{"formula": "Ba3SnTe4", "sg": "R3m", "xc": "HSE06", "calculated band gap [eV]": 1.59}
{"formula": "ordered YGa0.5Al0.5O3", "sg": "P2_1/c", "xc": "r2SCAN", "formation energy [eV/atom]": -3.31}
{"formula": "ScZrFe2RuAl", "sg": "Cmc2_1", "xc": "r2SCAN", "formation energy [eV/atom]": -0.43}
{"formula": "AgIn8Al7O24", "sg": "P-6m2", "xc": "r²SCANh", "formation energy [eV/atom]": -2.34}